Computed values

Calculations on an In atom (with a share of the trapped electrons; neighbours O at 2.21, 2.23, 2.29, 2.33 and 2.60 Å; nearest metal Ga at 2.60 Å; 1.83 Å from the defect) at an O vacancy holding one H (charge -1; as H on metal; the missing O was bonded to 2 In and 1 Ga; nearest metals Ga at 1.5 Å, In at 1.8 Å, In at 2.3 Å, Zn at 3.1 Å and Zn at 3.2 Å) in a-InGaZnO$_{4}$ (cooling rate 3 K/ps) with DFT (r2SCAN) (remark: not checked against measurements; a learned potential made the glass; it may ionize in a larger cell; metals trap two of the electrons, and in HSE06 such forms are almost never as stable as charge +1; without the cell's charged background, about 0.2 eV higher per unit of positive charge; with the core hole its sign may differ) yield an initial-state In 1s core-level binding energy shift relative to the In average in the defect-free film of 0.25 eV and an initial-state ΔBE(In 1s) vs. the same atom without the defect of -0.04 eV.